[DLPNO-CCSD(T)/CBS//B3LYP-D4 plus ωB97M-V/SMD solvation with no outer waters and a literature proton hydration energy] the aqueous equilibrium [Sn(C3H4N2)(H2O)3]²⁺ ⇌ [Sn(C3H4N2)(OH)(H2O)]⁺ + H2O + H⁺, ligand, in any protonation state: imidazole (remark: the same calculation in ωB97M-V/SMD missed its lab check; the method's mean absolute error on like measurements is 4.4 log units): −log Ka at 25 °C = -0.7
[RPBE//rev-vdW-DF2] HMe-amd adsorbed on Ni/Si-terminated NiSi(111), HMe-amd: N,N'-dimethylacetamidine (remark: the same calculation in rev-vdW-DF2 missed its lab check on binding energies): harmonic free energy of adsorption at 10 Pa and 200 °C = 0.62 eV, harmonic free energy of adsorption at 10 Pa and 300 °C = 0.94 eV, harmonic free energy of adsorption at 10 Pa and 400 °C = 1.26 eV
[rev-vdW-DF2] SiCl3 adsorbed on Si-terminated TaSi2(10-12): total net Bader charge summed over the adsorbate atoms = -0.48 e, work function shift on adsorption at 1 adsorbate per 1.53 nm² = 0.57 eV, harmonic ν_max of the adsorbate = 479 cm⁻¹
[HSE06 ΔSCF] SiO₂ on Si₀.₇₅Ge₀.₂₅(110) pseudomorphic to Si, Si atom (bonded to 4 O at 1.61 to 1.63 Å; 3.2 Å from the defect's centre; 2.4 Å into the amorphous SiO2 from the interface) at interstitial H (charge -1; at the interface) in a stack (remark: atoms' shifts narrowly missed their lab check; one small model of the interface; the frozen core made Si's shifts 12% too large in test molecules; includes this model's interface dipole): Si 2p XPS peak shift towards higher binding energy from the mean peak position inside defect-free Si₀.₇₅Ge₀.₂₅ = 3.04 eV
[HSE06-D3(BJ)//r²SCAN+rVV10] amorphous Al₂O₃ with 7.2×10¹⁴ OH/cm², inhibitor layer of pivalic acid (bound by tBuCOOH + OH* → C5H9O2* + H2O), simulation cell cross-section 1.11 nm² (remark: r2SCAN+rVV10 missed its lab check on layers' densities and losses; one patch of a glass that a learned potential made; the slab has a lower form): saturation uptake per unit area, until sites run out or further molecules gain over 1.0 eV less than the first = 3.6 molecules per nm²
[r2SCAN] O-deficient, La-doped monoclinic Hf₀.₅Zr₀.₅O₂ (P21/c), 6.25% of cation sites holding La and 1.56% of O sites empty for charge neutrality, lattice-matched to the polar phase's (001) plane under +3% biaxial strain, own minimum-energy orientation, cation disorder from a single Hf₁₅Zr₁₅La₂O₆₃ SQS (remark: not checked against measurements): average clamped static dielectric constant = 20.5, low-frequency clamped dielectric constant normal to the film, long and twofold axes in-plane = 22.5, tr(ε∞)/3 = 4.65, minimum principal value of the static relative permittivity tensor at fixed strain = 17.6, intermediate principal static κ at fixed strain = 21.3, highest principal static relative permittivity at constant strain = 22.6
[HSE06 + Boltzmann transport with a constant mean free path] FeB-type YPt (Pnma), r2SCAN-relaxed structure, b < c < a (remark: not checked against measurements): transverse orbital magnetoresistance Δρ/ρ at Bλ = 100 T nm (averaged over three axes) = 1.9 %, transverse orbital magnetoresistance Δρ/ρ at Bλ = 1000 T nm (averaged over three axes) = 52 %, ordinary (orbital) longitudinal magnetoresistance averaged over three axes at a field–mean-free-path product of 100 T nm = 1.1 %, ordinary (orbital) longitudinal magnetoresistance averaged over three axes at a field–mean-free-path product of 1000 T nm = 21 %
[CCSD(T) with measured sublimation enthalpies and rev-vdW-DF2's formation energy of the solid] the reaction Pt(CH3)3Cp(g) + 5/2 SiH2Cl2(g) → PtSi(s) + CpH(g) + 3/2 SiCl2(g) + 3/2 C2H4(g) + 5/2 H2(g) + 2 HCl(g): heat of reaction at 298 K (ΔH) = 2.13 eV
[rev-vdW-DF2] van der Waals stack of 8 MoS₂ monolayers in AbA BcB CaC AbA BcB CaC AbA BcB registry, site order: bottom to top, uppercase = anion (remark: not checked against measurements): VBM relative to the vacuum level above = -5.621 eV, energy of the conduction band bottom with the top-side vacuum level set to zero = -4.919 eV
[r²SCAN+rVV10] initially bare Mo(110), after adsorbing 7.2 Cl per nm², reaction 1/2 Cl2(g) → Cl(surface), 0.84 nm² cell (remark: this method missed its lab check): cumulative average reaction energy up to this coverage, starting from zero = -3.14 eV, coverage-averaged reaction energy, 4.8 nm⁻² → this coverage = -2.88 eV
[r²SCAN+rVV10] NiCl₂ (101̄4), top Ni atom (originally bonded to 5 Cl) carrying 1 SCH3 (the surface has 1 Cl fewer), 1.44 nm^2 surface supercell: Bader net atomic charge (NAC) of Ni = 1.05 e, combined Bader charge of the ligands = -0.31 e, outward atomic displacement of Ni = -0.02 Å, minimum Ni-surface bond length = 2.30 Å, residual coordination number of the Ni atom to the surface = 4
[RPBE on rescaled r²SCAN geometries] Cu (Fm-3m) (remark: not checked against measurements): bulk ballistic G/A along [001] (T = 300 K) = 1.05 ×10¹⁵ S/m²
[HSE06] monoclinic hafnium dioxide (P2₁/c), interstitial Fe atom, charge +3, spin 3/2, about Ci symmetry, nucleus: O with 3 Hf at 2.07 to 2.08 Å, 3.63 Å from the atom with the most spin, mean of 2 alike (remark: the sign means little, as η is near 1): CQ(¹⁷O) = 0.87 MHz, quadrupolar asymmetry parameter ηQ = 0.99
[PW6B95-D3(BJ)//ωB97X-D3(BJ)] reactant complex of the gas-phase reaction HfCpCl3 + SiH3NHSiH3 → Hf(N(SiH3)2)Cl3 + CpH, singlet; second reactant: a molecular model of an imide bridge; surface modeled: silicon nitride (remark: not checked against measurements): enthalpy relative to the separated reactants at 298 K = -46.2 kJ mol⁻¹
[ωB97M-V/SMD//B3LYP-D4 with 12 explicit outer waters] C₆H₆N₃⁺ = C₆H₅N₃ + H⁺ in aqueous solution, ligand, in any protonation state: benzotriazole (remark: the method's mean absolute error on like measurements is 1.1 log units): −log Ka at 25 °C = 0.1, standard molar Gibbs energy of reaction at 25 °C = 0.4 kJ mol⁻¹
[r2SCAN] a-InGaZnO₄ (low density, 5.24 g/cc), Zn atom (bonded to 4 O at 1.93 to 2.03 Å) (the lower in coupling of 2 such), pristine structure from quench run 5 (remark: such values missed their lab check; a learned potential made the glass): QCC C_Q for Zn-67 = -19.7 MHz, ηQ = 0.51
[HSE06] Si adatom on a freestanding 2H-MoTe₂ monolayer (remark: the same atoms are lower as another defect; such sites, shapes and spins missed their lab check): Bader charge on Si (q = +1) = 0.51 e, μ_spin, net, at charge 0 = 2 Bohr magnetons, nearest-neighbour Si–Te distance in charge state 0 = 2.55 Å, elevation of the silicon atom above the sheet's outer plane of atoms with charge 0 = 2.47 Å, Bader charge on Si (q = 0) = 0.15 e, nearest-neighbour Si–Te distance in charge state -1 = 2.60 Å
[optB88-vdW//rev-vdW-DF2] reaction Rh(hfac)(CO)2* → Rh(CF3C(O)CC(CF3)O)(CO)2* + H* on Rh(211), hfac: hexafluoroacetylacetonate (remark: the same calculation in rev-vdW-DF2 missed its lab check): intrinsic activation energy of the surface step, from the adsorbed reactant = 1.36 eV, transition-state level on the energy profile, with the gas-phase reactant as zero = -2.56 eV
[scalar-relativistic r²SCAN] isolated neutral Be–Ga atom pair, lowest electronic state identified: E_HOMO at R = 0.8 Å = -5.46 eV, E_HOMO at R = 0.9 Å = -5.46 eV, E_HOMO at R = 1 Å = -5.43 eV, E_HOMO at R = 1.1 Å = -5.43 eV, E_HOMO at R = 1.2 Å = -5.46 eV, E_HOMO at R = 1.3 Å = -5.53 eV
[RPBE at r²SCAN's lattice] monoclinic ZrO2 (P21/c), C on O's site next to interstitial H, charge -1, at a 4-fold site of O, C1 symmetry (remark: the structure may be metastable in r2SCAN): length of the defect's C-H bond = 1.108 Å
[LAK on r²SCAN geometries] amorphous indium-zinc oxide (1:5 In:Zn), Zn atom (bonded to 5 O; 2.73 Å from the defect) at interstitial H (charge +1; as a hydroxyl; nearest metals Zn at 2.4 Å, Zn at 2.4 Å, Zn at 2.6 Å, Zn at 2.7 Å and Zn at 2.7 Å) (remark: such values missed their lab check; a learned potential made the glass): QCC C_Q for Zn-67 = 16.1 MHz
[LDA] polar o-ZrO₂ with 6.25% of the cations replaced by Y and 1.56% of the O sites left vacant as compensation, lattice-matched to the polar phase's (001) plane under +3% biaxial strain, own minimum-energy orientation, cation disorder from a single Zr₃₀Y₂O₆₃ SQS (remark: not checked against measurements): relative energy (polar Pca2_1 film = 0) = -22.3 meV per formula unit
[HSE06] alpha-gallium(III) nitride, Mn dopant on a Ga site, charge +2, spin 1, about C3v symmetry, nucleus: Mn with 4 N at 1.81 Å, part of the defect and with the most spin (remark: not checked against measurements): ⁵⁵Mn NQCC (eQV_zz/h) = 3.72 MHz, quadrupolar asymmetry parameter ηQ = 0.00
[r²SCAN-D4//PBE0-D3(BJ)] gas-phase reaction Ge(NEt2)4 + H2O → Ge(NEt2)3(OH) + HNEt2 (remark: not checked against measurements): ΔrH(298 K) = -34.5 kJ mol⁻¹
[PBEsol] wurtzite AlN co-doped with Zn (8.33% of cation sites) and Si (8.33% of cation sites), (0001) film, biaxial strain ε = +2%, one Al₄₀Zn₄Si₄N₄₈ quasirandom cell, lowest-lying unconstrained +P to −P path found, 48 f.u. (remark: not checked against measurements): energy barrier for polarization reversal = 79.4 meV per formula unit
[LAK + defect scattering theory] Ni₂Al₃ (P3̄m1), off-center N_Al, 1a sublattice of Al (remark: not checked against measurements): average residual resistivity per at.% over crystal directions, dilute limit = 41.7 μΩ cm per at.%
[transition-state theory on r²SCAN-D4//PBE0-D3(BJ)] the gas-phase reaction TaF5 + H2O → TaF4(OH) + HF (remark: not checked against measurements; the saddle lies below the separated products; the barrier from the reactants' complex may be much higher): log10 of the pseudo-first-order rate coefficient (s⁻¹) at 200 °C under 100 Pa of the co-reactant = 3.1, log10 of the pseudo-first-order rate coefficient (s⁻¹) at 300 °C under 100 Pa of the co-reactant = 3.1, log10 of the pseudo-first-order rate coefficient (s⁻¹) at 400 °C under 100 Pa of the co-reactant = 3.1
[PBEsol] NbRh₃ (P6₃/mmc), r2SCAN-relaxed structure: resistivity–mean free path product for transport along a, constant-λ approximation = 9.96 ×10⁻¹⁶ Ω m², (ρ₀λ)_c, constant mean free path = 8.14 ×10⁻¹⁶ Ω m², product of bulk resistivity and electron mean free path ρ0λ (constant λ, conductivity averaged over directions) = 9.27 ×10⁻¹⁶ Ω m²
[LAK on r²SCAN geometries] non-crystalline In–Ga–Zn oxide with [In]:[Ga]:[Zn] = 1:1:2, Zn atom (neighbours O at 2.00, 2.06, 2.06, 2.12, 2.17 and 2.32 Å; nearest metal Zn at 2.95 Å; 3.95 Å from the defect) at interstitial H (charge 0; as H on metal; nearest metals Zn at 1.7 Å, In at 2.2 Å, Zn at 2.4 Å, Zn at 2.6 Å and Zn at 3.2 Å) (remark: a learned potential made the glass; the structure isn't a minimum in HSE06; the isotropic part lacks core polarization; this form is never the stable one in HSE06): a_iso(⁶⁷Zn) = -0.9 MHz, smallest-magnitude principal value of the ⁶⁷Zn hyperfine tensor = 1.9 MHz, ⁶⁷Zn hyperfine tensor eigenvalue of second-largest magnitude = -2.1 MHz, principal ⁶⁷Zn HFCC (largest in magnitude) = -2.6 MHz
[r²SCAN+rVV10//rev-vdW-DF2] Zr(C₅H₅)₂Cl₂(s), crystalline molecular solid, P1̄ symmetry, primitive-cell Z = 4 (remark: the same calculation in rev-vdW-DF2 missed its lab check on differences between like compounds; melting and decomposition are ignored): base-10 logarithm of the vapor pressure in Pa at 25 °C = -3.7, base-10 logarithm of the vapor pressure in Pa at 100 °C = 0.2, base-10 logarithm of the vapor pressure in Pa at 150 °C = 2.0, base-10 logarithm of the vapor pressure in Pa at 200 °C = 3.4, T_subl at p_sat = 1 Torr = 427 K
[r²SCAN on r²SCAN+rVV10 geometries] Ru(0001) surface with a 1/4 ML p(2×2) oxygen adlayer in hcp hollow sites, reacted SiBr4 (split into Br2Si (on O and Ru) and 2 × Br (on Ru)), adsorbed at a surface density of 0.99 × 10¹⁴ per cm² (remark: other products may be lower): Φ_(surface+adsorbate) = 5.38 eV
[r2SCAN] O vacancy occupied by a single H atom in amorphous In-Ga-Zn-O (In:Ga:Zn = 4:1:1) (remark: a learned potential made the glass; not checked against measurements; the RPA puts such levels lower in energy; leaves out sites that trap nothing; some of its traps are shallow in r2SCAN, and may ionise in a larger cell): transition energy E(+1/-1), standard deviation over sites = 0.27 eV, σ of ε(+1/-1) over sites, after any downhill hop at each charge = 0.30 eV